{"compound": "Sc7CoCl12", "space_group": "R-3", "system": "Ca substituting for Sc (next to 5 Cl and 1 Co), 1 in 14", "method": "MACE-MPA-0 (machine-learned potential)", "ΔE_sub [eV]": -0.40}
{"compound": "V4MoCr3", "space_group": "#47", "system": "substitutional Fe on the Cr site (14-fold site), 1-in-12 replacement", "method": "GGA-PBEsol", "ΔE_sub [eV]": -0.60}
{"compound": "Pb2Bi2S3Po2", "space_group": "#164", "system": "substitutional Se on the Po site, 1-in-8 replacement", "method": "r2SCAN+rVV10+SOC", "remark": "doubtful: it includes the strain energy of another functional's geometry", "ΔE_sub [eV]": -0.50}
{"compound": "Zn2In3AlO8", "space_group": "#166", "system": "substitutional Cd on the In site, 1-in-6 replacement", "method": "r2SCAN+rVV10", "remark": "doubtful: it includes the strain energy of another functional's geometry", "ΔE_sub [eV]": 3.13}
{"compound": "Ba3SrNb2O9", "space_group": "#164", "system": "substitutional Sc on the Nb site, 1-in-4 replacement", "method": "WC", "remark": "doubtful: it includes the strain energy of another functional's geometry", "ΔE_sub [eV]": 3.76}
{"compound": "Pd2In3", "space_group": "#164", "system": "substitutional Ir on the Pd site, 1-in-12 replacement", "method": "DFT-LDA", "remark": "doubtful: it includes the strain energy of another functional's geometry", "ΔE_sub [eV]": 0.82}
{"compound": "InGa3Se3S", "system": "substitutional Fe on the Ga site (next to 1 In, 1 S and 2 Se) in a sheet, 1-in-12 replacement", "method": "optPBE-vdW", "remark": "doubtful: it includes the strain energy of another functional's geometry", "ΔE_sub [eV]": 1.62}
{"compound": "Ca2Al2O5", "space_group": "Fmmm", "system": "In substituting for Al (4-fold site), 1 in 8", "method": "PET-OMat-S (machine-learned potential)", "ΔE_sub [eV]": 4.41}
{"compound": "Mg3Zn4S2Se5", "space_group": "#160", "system": "substitutional Sb on the S site (next to 4 Zn), 1-in-6 replacement", "method": "GAM", "remark": "doubtful: it includes the strain energy of another functional's geometry", "ΔE_sub [eV]": 2.49}
{"compound": "Cd6S2Se3Te", "space_group": "#8", "system": "substitutional Bi on the Se site (site 2 of 3), 1-in-9 replacement", "method": "HSE", "remark": "doubtful: it includes the strain energy of another functional's geometry", "ΔE_sub [eV]": 2.62}
{"compound": "magnesium nitride", "space_group": "#206", "system": "substitutional Be on the Mg site, 1-in-24 replacement", "method": "MACE-MPA-0 (machine-learned potential)", "ΔE_sub [eV]": 0.47}
{"compound": "Sn2Ge7Si7", "space_group": "#6", "system": "substitutional Al on the Sn site (next to 3 Ge and 1 Si), 1-in-4 replacement", "method": "GGA-PBEsol", "ΔE_sub [eV]": -0.08}
{"compound": "Cd3ZnSe3Te", "space_group": "#6", "system": "substitutional In on the Zn site, 1-in-4 replacement", "method": "HSE", "ΔE_sub [eV]": 1.46}
{"compound": "barium titanate", "space_group": "#20", "system": "substitutional Lu on the Ba site (site 1 of 2), 1-in-6 replacement", "method": "r2SCAN+D3(BJ)-ATM", "ΔE_sub [eV]": 1.00}
{"compound": "Ag2TeS", "space_group": "P1", "system": "Zn substituting for Ag (site 3 of 4), 1 in 16", "method": "GGA-PBEsol", "ΔE_sub [eV]": 0.03}
{"compound": "SRO", "space_group": "#20", "system": "substitutional Pb on the Sr site (10-fold site), 1-in-8 replacement", "method": "TM", "remark": "doubtful: it includes the strain energy of another functional's geometry", "ΔE_sub [eV]": 4.15}
{"compound": "Ti4Co7Ge6", "space_group": "#229", "system": "substitutional Ir on the Ge site, 1-in-12 replacement", "method": "PET-OMAD-S (machine-learned potential)", "ΔE_sub [eV]": 1.00}
{"compound": "cotunnite hafnium oxide", "space_group": "#62", "system": "substitutional Cd on the Hf site, 1-in-8 replacement", "method": "r2SCAN+rVV10", "ΔE_sub [eV]": 10.97}
{"compound": "Sr3GeO5", "space_group": "#140", "system": "substitutional Sn on the Ge site, 1-in-4 replacement", "method": "r2SCAN+D3(BJ)-ATM", "ΔE_sub [eV]": 2.29}
{"compound": "In2GaAsSb2", "space_group": "#119", "system": "substitutional Zn on the In site, 1-in-10 replacement", "method": "GGA-PBEsol", "remark": "doubtful", "ΔE_sub [eV]": 0.36}
{"compound": "Y3ScO6", "space_group": "R-3", "system": "P substituting for O (site 2 of 2), 1 in 24", "method": "GGA-PBEsol", "ΔE_sub [eV]": 6.83}
{"compound": "ScPdSn", "space_group": "#190", "system": "substitutional Ni on the Pd site (10-fold site), 1-in-12 replacement", "method": "HSE", "ΔE_sub [eV]": 1.00}
{"compound": "La2Rh4GaSn3", "space_group": "#21", "system": "substitutional Pb on the Sn site (4-fold site), 1-in-9 replacement", "method": "MACE-MPA-0 (machine-learned potential)", "ΔE_sub [eV]": 0.95}
{"compound": "scandium digermanide", "space_group": "#15", "system": "substitutional Hf on the Sc site, 1-in-10 replacement", "method": "r²SCAN", "ΔE_sub [eV]": 0.15}